First-principles data

[r²SCAN] UTaO5 (Pma2): site magnetic moment (max.) = 0.86 μ_B, Js = 0.00 T, energy gain of the FM state over the most stable alternative spin configuration = -10 meV per magnetic atom